Simulation summary

## GaLaGe (P6/mmm)
r2SCAN meta-GGA results
resistivity times mean free path, ρλ (along c): 34.95 10⁻¹⁶ Ω m²

## TaIrGe (F-43m)
DFT (PBEsol) results
bulk modulus: 217 GPa

## Ga2BAlN3P (Pm)
DFT (PBEsol) results
formation energy: -0.67 eV/atom

## Mg2SrS3 (P-3m1)
DFT (PBEsol) results
hole mass (harmonic mean over directions): 0.463 m_e
shear modulus (Hill average): 41.14 GPa
Young's modulus (Hill average): 102.7 GPa
elastic constant C11: 116.5 GPa
elastic constant C12: 42.54 GPa